RPBE//rev-vdW-DF2 run on the reaction iPr-dad* → 2 CH3CH(CH3)NCH* on Al/Co-terminated CoAl(110), iPr-dad: 1,4-diisopropyl-1,4-diazabutadiene finished: activation barrier from the adsorbed reactant = 0.34 eV, energy of the transition state relative to the gas-phase reactant = -0.57 eV
rev-vdW-DF2 run on NO(a) → N(a) + O(a) dissociation step on the Co(0001) facet (remark: this method missed its lab check) finished: activation barrier from the adsorbed reactant = 0.97 eV
RPBE//rev-vdW-DF2 run on bond scission of adsorbed Al(CH3)2Cl that gives Al(CH3)Cl* and CH3* on the Al-terminated (100) surface of RuAl finished: activation barrier from the adsorbed reactant = 0.79 eV, energy of the transition state relative to the gas-phase reactant = -0.10 eV
r2SCAN+rVV10//rev-vdW-DF2 run on H-elimination step cyclo[C(CHC)CH(O)CHCHCHCH]* → cyclo[C(CHC)CH(O)CCHCHCH]* + H* on an Ru(10-15) slab (remark: the same calculation in rev-vdW-DF2 missed its lab check) finished: activation barrier from the adsorbed reactant = 1.54 eV
r2SCAN+rVV10//rev-vdW-DF2 run on the reaction CH2N* → HCN* + H* on Si-terminated Mo5Si3(110) (remark: the same calculation in rev-vdW-DF2 missed its lab check; the barrier may be too low, as DFT didn't follow the whole path) finished: activation barrier from the adsorbed reactant = 1.15 eV
rev-vdW-DF2 run on the reaction CH2C* → CHC* + H* on Si-terminated TiSi(210) (axes b < c < a) (remark: this method missed its lab check) finished: activation barrier from the adsorbed reactant = 1.02 eV
rev-vdW-DF2 run on splitting of chemisorbed SiHF2 into adsorbed SiHF and a fluorine adatom on Si-terminated TaSi2(10-12) (remark: this method missed its lab check; the surface itself rearranges) finished: activation barrier from the adsorbed reactant = 0.25 eV
optB88-vdW//rev-vdW-DF2 run on splitting of surface-bound HCl into chlorine and hydrogen adatoms on the (110) face of molybdenum precovered with 10.7 oxygen atoms per square nanometer, 1.12 nm² cell (remark: the same calculation in rev-vdW-DF2 missed its lab check on clean surfaces' barriers; an adsorbed state may be short-lived; the layer has a lower arrangement that the search missed; the saddle is mainly another motion than the bond's breaking) finished: activation barrier from the adsorbed reactant = 0.34 eV